* monoclinic In₂Pd₄SnSbBi₂ in Cm: r2SCAN meta-GGA mean separation ⟨d⟩ between tin and its 9 closest neighbors 3.075 angstrom, mean separation ⟨d⟩ between antimony and its 9 closest neighbors 3.072 angstrom